Simulation summary

PBEsol predicts that Ca$_{2}$Ir$_{4}$ZnGe$_{3}$ in #115 has a lowest optical phonon at the zone centre (negative if imaginary) of 50.68 cm⁻¹.
PBEsol gives ThCr2Si2-type BaPd$_{2}$As$_{2}$ (P = 3 GPa) a lowest optical phonon at the zone centre (negative if imaginary) of 30.47 cm⁻¹.